The (100) surface of BaPt2As2 (space group I4/mmm) (4.5 Å film) was studied in DFT-HSE06, where its electron work function equals 3.63 eV. Al$_4$CoCu$_4$NiPt$_2$Ta$_4$ (space group I-42m, no. 121) was studied in DFT-r2SCAN (remark: doubtful: the k-mesh, or the interpolation on it, may be too coarse), where its a equals 6.044 Å and its lattice parameter c equals 12.39 Å.